r2SCAN meta-GGA predicts that the Sr-Mg-Ag-Au compound SrMgAgAu (R3m, No. 160) has a magnitude of CQ(Mg) of 12.0 MHz, a frequency of the uppermost Mg NQR line of 3.59 MHz, a Vzz at the Ag nucleus of 8.44 ×10²¹ V/m² and an asymmetry parameter of the electric field gradient at Ag of 0.00.

r2SCAN+rVV10 predicts that C12H16N4O6S (P21) has a Vzz at the S nucleus of -22.6 ×10²¹ V/m², an asymmetry parameter of the electric field gradient at S of 0.82, a magnitude of CQ(S) of 37.9 MHz and a frequency of the uppermost S NQR line of 21.0 MHz.